DFT results

Formula	Space group	System	Method	Remark	Surface energy γ [J/m^2]
SrTa2O6	P-31m	(11-20) surface, 5.3 Å film	HISS	doubtful: it includes the strain energy of another functional's geometry	0.84
(11-20)-oriented O3-NaS2Ti surface	R-3m, no. 166	13.9 Å thin film	BEEF-vdW	doubtful: it includes the strain energy of another functional's geometry	0.56
(10-11)-oriented CuRh4 surface	R-3m, no. 166	9.2 Å thin film	PBEsol	-	2.71
K3NbSe2Te2	Fmm2	(110) surface, 12.1 Å film	HSE06	-	0.17
(11-20)-oriented AlNTaTi surface	P-6m2, no. 187	6.0 Å thin film	r2SCAN+SOC	doubtful: it includes the strain energy of another functional's geometry	2.38
VMoF6	R-3	(10-10) surface, 4.5 Å film	HSE06	-	0.55
(110)-oriented COTi4 surface	I4_1md, no. 109	7.4 Å thin film	r2SCAN	-	2.81
(100)-oriented MgNi2Si2 surface	I4/mmm, no. 139	11.4 Å thin film	HSE06	doubtful: it includes the strain energy of another functional's geometry	1.38
(0001)-oriented CoCu2Ni3 surface	P-3m1, no. 164	6.1 Å thin film	EAM (force field)	-	1.87
(101)-oriented CoLaSb2 surface	P4/nmm, no. 129	4.0 Å thin film	PBEsol	-	0.81
alpha-NaVO3	C2/c	(110) surface, 13.8 Å film	r2SCAN+D3(BJ)	-	0.48
(010)-oriented PdSc surface	Cmcm, no. 63	9.8 Å thin film	MS-PBEl	doubtful: it includes the strain energy of another functional's geometry	1.11
(001)-oriented Au5Pd4Sc surface	P-1, no. 2	12.1 Å thin film	N12	doubtful: it includes the strain energy of another functional's geometry	1.29
Sc6NiZn5	Cmmm	(010) surface, 20.8 Å film	r2SCAN+rVV10	-	1.63
Hf2FeIn	P4/mmm	(110) surface, 8.6 Å film	HSE06	doubtful: it includes the strain energy of another functional's geometry	1.67
(11-20)-oriented Pb3S2Se3Sn2 surface	R3m, no. 160	4.2 Å thin film	LDA	doubtful: it includes the strain energy of another functional's geometry	0.32